Calculated properties

Q: What does strained cells' levels (r2SCAN, without spin-orbit coupling) give for KAlSn5 intermetallic [P1] (temperature: 900, bands: hse06, carriers: holes, doping: 19)?
A: The hole deformation potential Ξh is 1.7 eV.